Calculated properties

formula	space group	system	functional	result
Na₂GeMoN₄	I-4	+1.6% [001] uniaxial strain	r2SCAN+D3(BJ)-ATM	volume 14.0 A^3/atom
Zr4Ta4CuAu3	I4mm	-	MACE-MPA-0 (machine-learned potential)	elastic stiffness c44 59.75 GPa; ν_VRH 0.351; longitudinal sound speed in the polycrystalline material 4.051 km s⁻¹; transverse sound velocity vt of the polycrystalline aggregate 1.943 km s⁻¹; ΘD (elastic) 243.5 K